Formula; Symmetry; Case; Method; Remark; Calculated largest energy gap near the Fermi level [eV]; Calculated gap between the highest occupied and lowest unoccupied levels [eV]
trigonal Bi3Te2S; P-3m1; point defect Ta_Bi (next to 3 Bi), 1 in 18; B3LYP; doubtful; 0.535; 0.535